We ran transition-state theory on HSE06-D3(BJ)//r2SCAN+rVV10 with a CCSD(T) cluster correction on the reaction O-SiH2(NHtBu)* + N2O → O-SiH(NHtBu)(OH)* + N2 (oxidant's insertion; following O-H* + SiH2(NHtBu)2 → O-SiH2(NHtBu)* + tBuNH2; the grafted Si is bonded to one O of the surface) on α-cristobalite SiO2(101) with 4.9 single silanols per nm² (1.63 nm² cell) (remark: not checked against measurements; a lower path may exist) and found that its log10(kf/s⁻¹) at 300 °C starting from the adsorbed pre-reaction complex is -5.1 and its log10(kf/s⁻¹) at 400 °C starting from the adsorbed pre-reaction complex is -2.4.